Computed values

At the r2SCAN level, magnesium interstitial in amorphous CaMgSi<sub>2</sub>O<sub>6</sub> (q = +1 e, Fermi level in mid-gap, arithmetic mean over the global-minimum sites of the cells) (remark: not checked against measurements; a learned potential made the glass; charge or spin leaves the guest in some cells) shows an insertion energy relative to bulk Mg of -0.76 eV and a solution energy relative to a free Mg atom of -2.47 eV.
At the PBEsol (partly with r²SCAN force constants) + T-matrix and Boltzmann transport level, N replacing O in baddeleyite-type hafnium(IV) oxide (threefold O site, charge +4, 1 unpaired electron, N relaxed off the site, like an interstitial beside a vacancy, no free-carrier scattering, 1e20 defects/cm³, axes a < b < c) (remark: the same calculation in r2SCAN missed its lab check on dopants that give free carriers; the defect's scattering is probably a little low; leaves out scattering by the defect's spin or reorientation; the host's anharmonic force constants fit less well than usual) shows a lattice thermal conductivity κ<sub>lat</sub> in the [100] direction at 300 K of 9.48 W/mK, a lattice thermal conductivity along the b axis at 300 K of 10.7 W/mK and a lattice thermal conductivity perpendicular to the ab plane at 300 K of 8.41 W/mK.
At the HSE06-D3(BJ)//r²SCAN+rVV10 level, the etch step (*Ge)GeH3 → *GeH + GeH2(g) (GeH2 leaving; once the site has reacted with 2 H2) on (110) surface of germanium with every outermost atom terminated by a single hydrogen atom (lateral cell size: 1.36 nm²) (remark: its k-points omit Γ, so the gap may be too wide; may include the relief of strain in an etched pit) shows a calculated thin-slab E<sub>gap</sub> incl. surface states after reaction and desorption of any volatile product of 2.52 eV, an E<sub>HOMO</sub> − E<sub>vac</sub> of the slab (after the step, any gaseous product desorbed) of -5.24 eV and a lowest unoccupied eigenvalue of the reacted slab, referenced to the vacuum level, with no gas-phase products present of -2.72 eV.
At the HSE06 on r²SCAN+rVV10 geometries level, Ti-doped tetragonal ZrO<sub>2</sub> (P42/nmc) with 12.5% of the cation sites substituted (Zr<sub>28</sub>Ti<sub>4</sub>O<sub>64</sub> SQS supercell, one configuration, matched to the polar phase's (111) plane at -2% biaxial strain, own lowest-energy orientation) (remark: the same calculation in r2SCAN+rVV10 missed its lab check; the tetragonal cell is distorted, and is tetragonal only on average) shows an energy relative to the polar o-phase (Pca2_1) film of -23.2 meV per formula unit.
According to transition-state theory with Eckart tunneling on ωB97M-V//ωB97X-D3(BJ), the formation of ZrF<sub>3</sub> and GeH<sub>3</sub>F from ZrF<sub>4</sub> and GeH<sub>3</sub> via gas-phase abstraction (remark: not checked against measurements) has a common logarithm of the limiting high-pressure reaction probability per collision at 100 °C of -16.3, a common logarithm of the limiting high-pressure reaction probability per collision at 200 °C of -13.3, a common logarithm of the limiting high-pressure reaction probability per collision at 300 °C of -11.5 and a common logarithm of the limiting high-pressure reaction probability per collision at 400 °C of -10.3.
According to r²SCAN+rVV10, Y-doped zinc-blende AlN (8.33% of cations replaced) (zero pressure, one Al<sub>44</sub>Y<sub>4</sub>N<sub>48</sub> SQS) (remark: not checked against measurements) has an energy relative to the wurtzite phase of 33.2 meV per formula unit.
According to LAK with a full core hole on r²SCAN geometries, an O atom (neighbours Ga at 1.83 Å (which has 5 O), Ga at 1.96 Å (5 O), In at 2.13 Å (6 O)) in a-InGaO (In:Ga = 1:5) (sample 7, generated by quenching, no defect introduced, smeared by 1 eV, energy axis anchored to the peak position measured for ZnO) (remark: not checked against measurements; a learned potential made the glass) has an O K-edge absorption intensity at the top of peak 1 of 2 (as a cross section) of 1.17 Mb and an oxygen K-edge photoabsorption cross section at peak 2 of 2 of 0.68 Mb.
At the r2SCAN level, interstitial Sb in θ-Al2O3 [C2/m] (in the lowest form on its migration path) (remark: not checked against measurements) shows a lowest principal elastic dipole moment at charge -1 and E<sub>F</sub> = E<sub>v</sub> (positive sign: defect expands the lattice) of 21.3 eV, a middle eigenvalue of the elastic dipole tensor, charge state -1, E<sub>F</sub> at the valence band maximum (positive for lattice expansion) of 32.1 eV and a largest principal elastic dipole component, q = -1, Fermi level referenced to and set at the VBM (positive sign for lattice dilation) of 67.2 eV.
At the RPBE//r²SCAN+rVV10 level, the reaction Mg(C5H5)2(g) + H* → MgC5H5* + C5H6(g) (exchange with a surface group; the molecule's C atom bonds to the surface group's H atom, and the rest of the molecule stays on the surface) at a surface N adatom on H-covered GaN(0001)-(2×2) surface with N adatoms (1.05 nm² simulation cell) (remark: not checked against measurements; a bond of the adsorbed molecule has already changed) shows an E<sub>ads</sub> before reaction (negative = bound) of 0.65 eV.
At the RPBE//rev-vdW-DF2 level, RhCl(CO)2 adsorbed on Si-terminated MnP-type RhSi(011) (axes b < a < c) precovered with 3.8 N(CH3)2 per nm² (periodic surface cell of 1.58 square nanometres) (remark: the same calculation in rev-vdW-DF2 missed its lab check on clean surfaces) shows an adsorption energy (negative values indicate binding) of -0.86 eV.
At the r²SCAN+rVV10 with PBEsol's Born charges and ε∞ level, perovskite-type CaTiO<sub>3</sub> with 2 Bi and 1 vacancy, both on the Ca sublattice, per 8 formula units (0 K clamped monodomain response, lowest-energy atomic arrangement found, zero-stress geometry in Pm, axes a<sub>pc</sub> ≤ b<sub>pc</sub> ≤ c<sub>pc</sub>) (remark: this method missed its lab check; the perovskite cell's tilts and polarity may come from its cation order; the cell is polar, so this may be a frozen ferroelectric's response; r2SCAN+rVV10 overestimates undoped CaTiO3's permittivity) shows a b-axis large-signal dielectric constant κ for a ±1 MV/cm field swing of 143, a ΔP<sub>b</sub> at 1 MV/cm (stiffer polarity) of 11.65 μC/cm², an energy stored per unit volume in a 1 MV/cm field along the stiffer of the ±b directions of 5.12 J/cm³, an electric-field-induced polarisation under 1 MV/cm in the more polarisable sense of the b axis of 13.52 μC/cm² and a volumetric capacitive energy density at 1 MV cm⁻¹ along b, for the field sign giving the larger induced polarization of 5.79 J/cm³.
At the r2SCAN level, Pd migration by the vacancy mechanism in MoC [P-6m2] (on C's site, paired with a vacancy of C) (remark: this method missed its lab check; an upper bound) shows an activation energy of diffusion at a fixed vacancy concentration of 2.19 eV.